Computed values

Formula; Symmetry; System; Method; Result
C15 MgZn2; Fd-3m; -; r2SCAN+SOC; min. optical phonon freq. at Γ (imag. as negative) 85.25 cm-1
TaNb3Sb4; Pmm2; -; PBE; min. optical phonon freq. at Γ (imag. as negative) 52.37 cm-1
Ga4PN3; P-43m; at 5 GPa; GFN1-xTB (tight binding); min. optical phonon freq. at Γ (imag. as negative) 99.30 cm-1
Ba3Al2SnO8; Cm; -; rigid-ion Morse (force field); min. optical phonon freq. at Γ (imag. as negative) -85.43 cm-1
WMoTe4; -; sheet, -0.8% biaxial strain in its plane; r²SCAN; min. optical phonon freq. at Γ (imag. as negative) 75.51 cm-1
BaH2; Pnma; +1.2% strain applied along the [100] axis; PBEsol; "min. optical phonon freq. at Γ (imag. as negative) 62.42 cm-1; ε∞ (isotropic average) 4.566; n∞ (orientational average) 2.137"
wurtzite MgO; -; +1.5% (11-20) biaxial strain; vdW-DF; min. optical phonon freq. at Γ (imag. as negative) 180.1 cm-1
In5AlAs4N2; Pmm2; -; SevenNet-l3i5 (machine-learned potential); min. optical phonon freq. at Γ (imag. as negative) 34.81 cm-1
Pb2SeTe; P4mm; +0.5% uniaxial strain along [001]; LDA; min. optical phonon freq. at Γ (imag. as negative) -27.04 cm-1
SrTaO2Se; P4/mmm; -; LDA; min. optical phonon freq. at Γ (imag. as negative) -121.0 cm-1
AlB2-type MgB2; P6/mmm; +4.5% uniaxial strain along [1-100]; PBE; min. optical phonon freq. at Γ (imag. as negative) 306.7 cm-1
MnCuGa2; P4/mmm; -; PET-OMat-S (machine-learned potential); min. optical phonon freq. at Γ (imag. as negative) 96.46 cm-1